the sublimation 1/2 Ti2(C4H11N)4(NtBu)2Cl4(s) → TiC12Cl2H31N3(g) (C4H11N has SMILES CC(C)(C)N) (molecular crystal, space group P21/c, Z = 2 in the primitive cell) was studied in PBE0-D4//rev-vdW-DF2 (remark: the same calculation in rev-vdW-DF2 missed its lab check on differences between like compounds), where its static-lattice sublimation energy equals 153.0 kJ/mol and its Δ_subH at 298 K (approximated by static Δ_subE − 2RT) equals 148.0 kJ/mol.
Within r2SCAN+rVV10//rev-vdW-DF2, solid Zn(acac)2(py) (molecular crystal, space group P21/c, Z = 4 in the primitive cell) (remark: the same calculation in rev-vdW-DF2 missed its lab check on differences between like compounds) is found to have a static-lattice sublimation energy of 169.5 kJ/mol and a Δ_subH at 298 K (approximated by static Δ_subE − 2RT) of 164.5 kJ/mol.
Within rev-vdW-DF2, solid Rh(C6H8)(C5H4Me) (C6H8 has SMILES C1=CCCC=C1) (molecular crystal, space group P21/c, Z = 4 in the primitive cell, hypothetical structure based on the Ir analogue) (remark: this method missed its lab check on differences between like compounds; this functional's sublimation energies depend on the pseudopotentials) is found to have a static-lattice sublimation energy of 99.1 kJ/mol, a Δ_subH at 298 K (approximated by static Δ_subE − 2RT) of 94.1 kJ/mol, an E(unrelaxed isolated molecule) − E(crystal per molecule) of 99.9 kJ/mol and an energy change on relaxing an isolated molecule from its crystal geometry of -0.8 kJ/mol.
solid W(iPr-amd)(C5Me5)(CO)2 (crystalline molecular solid of P212121 symmetry, 4 formula units per primitive unit cell) was studied in PBE0-D4//rev-vdW-DF2 (remark: the same calculation in rev-vdW-DF2 missed its lab check on differences between like compounds), where its static-lattice sublimation energy equals 117.4 kJ/mol, its Δ_subH at 298 K (approximated by static Δ_subE − 2RT) equals 112.5 kJ/mol and its DFT-D4 dispersion term in the electronic sublimation energy equals 126.8 kJ/mol.